DFT results

- hydrogen-free a-SiOC containing 9 at.% carbon (Si42C10O64 cell), one Kr atom: transition-state theory on rev-vdW-DF2 on r²SCAN+rVV10 geometries (remark: not checked against measurements; the glass is a bond-switching model; uncertain by an order of magnitude or more; a real film may be far more permeable) log10 of the permeability in mol/(m s Pa) (dilute gas, 200 °C, median over 5 cells) -30.5, log10 of the permeability in mol/(m s Pa) (dilute gas, 400 °C, median over 5 cells) -25.7, log10 of the permeability in mol/(m s Pa) (dilute gas, 900 °C, median over 5 cells) -20.8
- amorphous InGaZnO4 (a-InGaZnO4), Ga atom (bonded to 4 O; 3.34 Å from the defect) at an O vacancy holding one H (charge +1; as H on metal; the missing O was bonded to 1 In, 1 Ga and 2 Zn; nearest metals Ga at 1.9 Å, Zn at 2.3 Å, Zn at 2.4 Å, In at 2.5 Å and Zn at 3.2 Å): HSE06 on r²SCAN geometries (remark: such values missed their lab check; a learned potential made the glass) quadrupole coupling C_Q of ⁷¹Ga 7.3 MHz
- neutral Si–N bond hydrolysis in Si(NH2)3–NHBH2 (SiBN cluster model) in water, 3 additional explicit water molecules, pure water, associative mechanism: LC-ωPBE-D3(BJ)/SMD//B3LYP-D4 (remark: this method missed its lab check; the change with temperature is unreliable; probably overstates the barrier, as another protonated group would leave first; ωB97M-V's Si-N barriers are far below those from measured etch rates) log10 of the Eyring rate per bond in s⁻¹ (80 °C, in pure water) -2.7, log10 of the Eyring rate per bond in s⁻¹ (160 °C, in pure water) -0.1
- planar-constrained hexagonal h-AlN with 16.7% of the cations replaced by Mg and 16.7% by Si, zero pressure, one Al32Mg8Si8N48 SQS: r²SCAN+rVV10 effective coordination number of Al 4.6, mean bond length of Al 1.943 Å, effective coordination number of Mg 4.8, mean bond length of Mg 2.058 Å, effective coordination number of Si 4.3, mean bond length of Si 1.826 Å
- SiH2_ads on molybdenum (110): rev-vdW-DF2 shortest bond from adsorbate Si to surface Mo 2.47 Å, shortest bond from adsorbate H to surface Mo 1.84 Å, longest Si-H bond length within the adsorbate 1.71 Å
- diamond cubic Si (Fd-3m), pair made of substitutional Sn and N at an interstitial site, charge state +1, Cs symmetry: RPBE at r²SCAN's lattice (remark: the structure may be metastable in r2SCAN) mean distance from N to 3 Si neighbours (for the defect's N, 64-site cell, one k-point) 1.749 Å
- h-BN (P6_3/mmc), As at an interstitial site: hybrid DFT (HSE06) (remark: a lower state may be missing; this method missed its lab check on levels) emission width at 300 K (hole capture at charge -1) 0.64 eV
- amorphous In-Ga-Zn oxide (In:Ga:Zn = 10:1:1), In atom (bonded to 5 O; 2.83 Å from the defect) at an O vacancy (charge +2; the missing O was bonded to 4 In; nearest metals In at 2.3 Å, In at 2.4 Å, In at 2.4 Å, In at 2.8 Å and In at 3.4 Å): LAK on r²SCAN geometries (remark: such values missed their lab check, which had only other elements; a learned potential made the glass) quadrupole coupling C_Q of ¹¹⁵In -416 MHz
- cubic CoSi2 (Fm-3m), fluorite structure, [111] tension at a constant hydrostatic pressure of 4 GPa, other stress components relaxed, stress and strain relative to the hydrostatic state: DFT (PBEsol) true tensile stress (at 12.5% tensile strain) 18.0 GPa, true tensile stress (at 15% tensile strain) 22.7 GPa, true tensile stress (at 17.5% tensile strain) 26.7 GPa, true tensile stress (at 20% tensile strain) 30.2 GPa, true tensile stress (at 22.5% tensile strain) 32.9 GPa
- adsorbed Si2H6 + adsorbed Cl → adsorbed SiH3SiH2 + adsorbed HCl on Si-terminated NiSi2(111): r²SCAN+rVV10//rev-vdW-DF2 (remark: the same calculation in rev-vdW-DF2 missed its lab check) activation barrier from the separately adsorbed reactants 1.47 eV
- isolated Ru adatom on Ti(0001) under 1.5% biaxial compressive strain: r²SCAN+rVV10 (remark: not checked against measurements) hopping diffusion barrier in the easiest direction 0.223 eV
- Mo_4 cluster on uncovered β-Mo2N(001), lowest-energy structure found, unreacted with the surface: DFT (PBEsol) (remark: the same calculation in r2SCAN+rVV10 missed its lab check; rests on an intact structure that is metastable against reacting with the surface) energy to detach one atom as an isolated adatom 1.62 eV, energy to split into adsorbed clusters of 2 and 2 atoms 2.15 eV